Crystal & Symmetry & Case & Method & Remark & Smallest-magnitude principal value of the ²⁹Si hyperfine tensor [MHz] & ²⁹Si hyperfine parameter A2 (principal values ordered by magnitude) [MHz] & Largest-magnitude principal value of the ²⁹Si hyperfine tensor [MHz] \\
\hline
diamond cubic Si & Fd-3m & interstitial Re, charge -1, spin 1, about Td symmetry, nucleus: Si with 4 Si at 2.35 to 2.36 Å, 5.94 Å from the atom with the most spin, mean of 12 alike & HSE06 & sensitive to the k-mesh; the isotropic part lacks core polarization & -7.34 & -7.68 & -8.65 \\